Simulation summary

cubic boron arsenide, carbon-on-arsenic substitution complexed with a carbon-on-arsenic substitution, defect charge 0, Cs point symmetry by PBEsol at r²SCAN's lattice (remark: the structure may be metastable in r2SCAN; further local modes may be missing) → shortest defect bond length d_C-B from a single-k-point calculation in the 64-site supercell 1.604 Å, ⟨d(C–B)⟩ over 3 neighbours for the defect's C with the longer nearest B separation (64-site supercell, one k-point) 1.622 Å